{"compound": "chalcopyrite CuGaS2", "space_group": "I-42d", "system": "-0.75% biaxial strain in the (001) plane", "method": "DFT (PBEsol)", "wavenumber of the lowest-lying optical phonon at the Brillouin zone centre (negative if imaginary) [cm^-1]": 84.07}